Computed values

RPBE//PBE0-D3(BJ) run on gas-phase reaction CH3CH2CH2CH2CH3 → CH3CH2CH2 + C2H5 finished: reaction enthalpy at 298 K = 317.5 kJ/mol
rev-vdW-DF2//r²SCAN+rVV10 run on Si(111), with one Cl on each top Si atom, after adsorbing 5.2 Cl per nm², removal of one surface atom as SiCl4(g), 1.15 nm² cell (remark: not checked against measurements; a rebuilt layer, which a real surface needn't reach; an upper bound) finished: removal energy (at the easiest site found, with any ligands taken from the surface) = 2.57 eV
PBEsol run on LuNiSn (Pnma, No. 62), r2SCAN structure, axes b < a < c finished: product ρλ of resistivity and mean free path (constant mean free path, along a) = 19.1 ×10⁻¹⁶ Ω m², product ρλ of resistivity and mean free path (constant mean free path, along b) = 12.2 ×10⁻¹⁶ Ω m², product ρλ of resistivity and mean free path (constant mean free path, along c) = 24.1 ×10⁻¹⁶ Ω m², product ρλ of resistivity and mean free path (constant mean free path, from the conductivity's mean over directions) = 17.1 ×10⁻¹⁶ Ω m²
scalar-relativistic r²SCAN run on magnesium–chlorine neutral-atom pair in isolation, lowest electronic state found finished: highest occupied orbital energy (1.5 Å apart) = -4.20 eV, highest occupied orbital energy (1.6 Å apart) = -4.32 eV, highest occupied orbital energy (1.8 Å apart) = -4.57 eV, highest occupied orbital energy (2 Å apart) = -4.84 eV
transition-state theory on optB88-vdW//r²SCAN+rVV10 run on bare W(110), tetrakis(ethylmethylamido)hafnium adsorbed on a full inhibitor layer of butanal (bound by butanal → C4H7O* + ½ H2; 4.0 per nm²), 1.48 nm² cell, gas at 10 Pa (remark: not checked against measurements; with estimated vibrations) finished: log10 of the equilibrium fractional coverage by the intact molecule, ignoring reactions (250 °C) = -8.6
B2GP-PLYP-D3(BJ)//ωB97X-D3(BJ) run on gaseous MoCpH(CO)2, name: dicarbonyl(cyclopentadienyl)hydridomolybdenum (remark: not checked against measurements) finished: anion vertical detachment energy = 2.52 eV
HSE06 run on bixbyite indium(III) oxide (Ia3̄, No. 206), sulfur substitutional on oxygen, charge +3, spin 1/2, about C1 symmetry, nucleus: In with 5 O at 2.07 to 2.25 Å and 1 S at 2.63 Å, 2.63 Å from the atom with the most spin (remark: this charge is never the stable one; the isotropic part lacks core polarization) finished: isotropic ¹¹⁵In hyperfine coupling a = -93.9 MHz, axial ¹¹⁵In hyperfine coupling b (A∥ = a + 2b) = 2.92 MHz
r²SCAN with semicore states run on low-density a-InGaZnO₄ model with ρ = 5.53 g·cm⁻³, Ga atom (bonded to 4 O at 1.84 to 1.88 Å), defect-free, quenched sample 5 (remark: such values missed their lab check; a learned potential made the glass) finished: quadrupole coupling C_Q of ⁷¹Ga = 14.1 MHz
B2GP-PLYP-D3(BJ)//ωB97X-D3(BJ) run on the gas-phase ion-pair formation e⁻ + Hf(tBu)(OMe)3 → Hf(OMe)3⁺ + tBu⁻ + e⁻ (remark: not checked against measurements) finished: thermochemical threshold energy at 0 K = 9.00 eV
HSE06 at r²SCAN's lattice run on 4H-silicon carbide, hydrogen in an interstitial position, 4H polytype, charge +1, Cs symmetry, local vibrational mode: the 2nd highest of 3, a bend or wag of H across its bond to C (remark: may lie within the host's longitudinal optical band) finished: harmonic wavenumber = 1025 cm-1
ωB97M-V//PBE0-D3(BJ) run on gas-phase reaction Si(CH2SiMe3)Cl3 → SiCl3 + CH2SiMe3 finished: bond dissociation enthalpy at 298 K = 404.9 kJ/mol, Gibbs energy of reaction at 298 K and 1 bar = 344 kJ/mol, Gibbs energy of reaction at 500 K and 1 bar = 301 kJ/mol, Gibbs energy of reaction at 700 K and 1 bar = 259 kJ/mol
HSE06 run on disilicon dinitride oxide (Cmc2₁, No. 36), nickel substitutional on silicon, in its lowest form at each charge (remark: not checked against measurements) finished: relaxation volume (charge -1, Fermi level at the valence band top) = 9.0 Å³, relaxation volume (charge -1, Fermi level at the conduction band bottom) = -0.2 Å³
r²SCAN+rVV10 run on (0001) face of α-quartz (SiO₂), originally adsorbate-free and capped by Si-O-Si bridges, with 2.8 × 10¹⁴ O atoms/cm² each replaced by 2 Cl, 1.44 nm² cell (remark: a rebuilt layer, which a real surface needn't reach; from a provisional projection) finished: mean ICOHP of the intact back bonds to O before the modification (lifted surface Si bonded to 2 Cl of the added atoms) = -9.05 eV, mean ICOHP of the intact back bonds to O after the modification (lifted surface Si bonded to 2 Cl of the added atoms) = -8.56 eV
PBEsol on r²SCAN+rVV10 geometries run on La impurity replacing Zr at the 180° DW on (010) in the polar o-phase (Pca2_1) of ZrO₂, with the tetragonal pattern kept and the polar layers in register, charge -1, defect at (0, 0, 0) of the non-polar parent's cell, one defect per 54 Å² of wall (remark: not checked against measurements; the wall slides freely from some places; uncorrected for its images' field, which can attract the wall) finished: binding energy to the wall (positive if they attract) = 0.242 eV
ωB97M-V//ωB97X-D3(BJ) run on the gas-phase dissociative ionization e⁻ + ZnH(SiMe3) → ZnH⁺ + SiMe3 + 2 e⁻ (remark: not checked against measurements) finished: thermochemical threshold energy at 0 K = 10.75 eV
r²SCAN run on a-InGaZnO (In:Ga:Zn = 3:1:2), O atom (bonded to 2 In and 1 Zn; 3.06 Å from the defect) at interstitial H (charge -1; as a hydroxyl; nearest metals Ga at 2.5 Å, In at 2.8 Å, Zn at 2.8 Å, Zn at 3.2 Å and Ga at 3.3 Å) (remark: such values missed their lab check; a learned potential made the glass; it may ionize in a larger cell; metals trap two of the electrons, and in HSE06 such forms are almost never as stable as charge +1) finished: quadrupole coupling C_Q of ¹⁷O = -4.98 MHz, field-gradient asymmetry η = 0.83